Computed values

According to HSE06, hole carriers in tetragonal NdTeCl [P4/nmm, #129] has a highest power factor normalised by the relaxation time at 300 K of 12 ×10¹⁰ W/(m K² s), a highest power factor normalised by the relaxation time at 600 K of 25 ×10¹⁰ W/(m K² s) and a highest power factor normalised by the relaxation time at 900 K of 36 ×10¹⁰ W/(m K² s).

According to r²SCAN+U, SrMn(SeO4)2 [R-3] has an average Sr vibrational frequency ωav of 85 1/cm, an average Mn vibrational frequency ωav of 181 1/cm, an average Se vibrational frequency ωav of 336 1/cm and an average O vibrational frequency ωav of 439 1/cm.

According to r²SCAN+rVV10, hexagonal BaI2 [P-62m, #189] has a single-axis rms displacement u_rms (Ba, 298 K) of 0.144 Å and a single-axis rms displacement u_rms (I, 298 K) of 0.148 Å.

According to HSE06 + SOC, orthorhombic SrCaZnAsP [Cmc2_1, #36] has a S (undoped, τ ∝ 1/DOS, 900 K) of -470 μV K⁻¹.

According to r²SCAN + SOC, negative charge carriers (e⁻) in tetragonal Ag2GeP2 [I-42d, #122] (remark: The undoped crystal's own electrons and holes change the coefficient by 10 μV/K or more up to 10¹⁹ per cm³ at 300 K, up to 10¹⁹ at 600 K and up to 10²⁰ at 900 K, and the second set's often at heavier doping and lower temperature too. Those values hang on the overlap, and on giving electrons and holes the same relaxation time. r2SCAN can close a real gap. HSE06 gives these bands a gap of 0.19 eV) has a Seebeck coefficient (1e+18 cm⁻³ doping, 600 K) of -13 μV K⁻¹, a Seebeck coefficient (1e+19 cm⁻³ doping, 600 K) of -53 μV K⁻¹ and a Seebeck coefficient (1e+20 cm⁻³ doping, 600 K) of -72 μV K⁻¹.

According to r2SCAN, BaYCuSeS2 [Cmcm] has an αe of 1.90, an electron polaron binding energy Ep of 52 meV, a polaron effective mass m*p (electron) of 0.98 m0, a Fröhlich polaron coupling constant for holes of 2.09, a hole-polaron binding energy Eb of 57 meV and a hole effective mass including the polaron correction of 1.2 m0.

According to r2SCAN, YMoN3 [Cmcm] (at 300 K) has a 50% thermal conductivity accumulation frequency of 82 1/cm and a 90% thermal conductivity accumulation frequency of 224 1/cm.

At the HSE06 + SOC level, holes in PdTeI2 [P-1] shows a Seebeck coefficient (1e+18 cm⁻³ doping, 900 K) of -88 μV K⁻¹, a Seebeck coefficient (1e+19 cm⁻³ doping, 900 K) of 178 μV K⁻¹, a Seebeck coefficient (1e+20 cm⁻³ doping, 900 K) of 285 μV K⁻¹ and a Seebeck coefficient (1e+21 cm⁻³ doping, 900 K) of 129 μV K⁻¹.

At the r²SCAN+U level, Na4CoO3 [Cc] shows a Ps of 29.9 μC/cm² and an upper bound on the polarization switching barrier of 18.6 meV atom⁻¹.

According to r2SCAN, double perovskite Ba2ScNbO6 [Fm-3m, #225] has a F_vib including zero-point energy at 50 K of 56 meV atom⁻¹, a F_vib including zero-point energy at 100 K of 54 meV atom⁻¹, a F_vib including zero-point energy at 200 K of 42 meV atom⁻¹, a F_vib including zero-point energy at 298 K of 22 meV atom⁻¹, a F_vib including zero-point energy at 600 K of -77 meV atom⁻¹ and a F_vib including zero-point energy at 1000 K of -265 meV atom⁻¹.

At the HSE06 + SOC level, hole carriers in orthorhombic Ta2O5 [Pmmn, #59] shows a Seebeck coefficient (1e+18 cm⁻³ doping, 300 K) of 662 μV K⁻¹, a Seebeck coefficient (1e+19 cm⁻³ doping, 300 K) of 464 μV K⁻¹, a Seebeck coefficient (1e+20 cm⁻³ doping, 300 K) of 266 μV K⁻¹ and a Seebeck coefficient (1e+21 cm⁻³ doping, 300 K) of 97 μV K⁻¹.

At the HSE06 + SOC level, negative charge carriers (e⁻) in tetragonal ordered CdSe0.5S0.5 [I-42d, #122] shows a Seebeck coefficient (1e+18 cm⁻³ doping, 900 K) of -391 μV K⁻¹, a Seebeck coefficient (1e+19 cm⁻³ doping, 900 K) of -204 μV K⁻¹ and a Seebeck coefficient (1e+20 cm⁻³ doping, 900 K) of -71 μV K⁻¹.